Computed values

With BLYP, we obtain for Cs2SrF4 (space group I4/mmm) an atomic volume of 25.9 Å3/atom.
Calculations on Sc3SbSe2Te4 (space group R3m) with rVV10 yield an atomic volume of 29.6 Å3/atom.
With WC, we obtain for Fe2CoIr6 (space group P-31m) a net magnetic moment μ of 0.69 μB per atom.
Calculations on La3ZnIn2 (space group P4/mmm) ((001) biaxial strain, ε = +1.5%) with DFT-LDA yield a DOS near EF (about ±0.2 eV) of 0.862 states/eV per atom, an E(ε) − E(0) of 1.717 meV atom⁻¹ and a mean in-plane stress σ∥ (positive = tensile) of 0.708 GPa.
Calculations on Mg3MnFe2Pt6 (space group Cmmm) with r2SCAN+rVV10 (remark: not the ground state) yield a DOS near EF (about ±0.4 eV) of 0.391 states/eV per atom, a spin polarization near the Fermi level of -45.21 %, a max. atomic spin moment ms of 4.077 μ_B and a mixing enthalpy with respect to P4/mmm MgFePt2 and P4/mmm MgMnPt2 of 2.172 meV atom⁻¹.
Calculations on HfTiNi2Ge2 (space group R3m) with vdW-DF3-opt2 yield a computed energy gap of 0.61 eV.
With HISS, we obtain for SrSc2O4 (space group Ama2) (+0.5% biaxial strain in the (010) plane) a computed energy gap of 5.73 eV.
Calculations on NaLi2AsBr6 (space group R-3) with DFT (PBEsol) yield a static dielectric constant κ of 11.9.
With DFT (PBEsol), we obtain for W3Fe (space group R-3m) a bulk modulus B0 of 287 GPa.
With PET-OMAD-S (machine-learned potential), we obtain for CdGaSbS (space group R3m) a C44 of 17.50 GPa, a Voigt-Reuss-Hill Poisson ratio ν_VRH of 0.317, an isotropic aggregate VP of 3.914 km s⁻¹, an aggregate shear-wave velocity VS of 2.026 km s⁻¹ and a Debye temperature derived from elastic moduli of 226.3 K.
With SevenNet-0 (machine-learned potential), we obtain for CsInTe (space group P3m1) an atomic volume of 47.9 Å3/atom.
Calculations on InGaAl2Sb4 (space group P-4m2) with HSE06 hybrid DFT yield a computed smallest direct gap of 1.198 eV.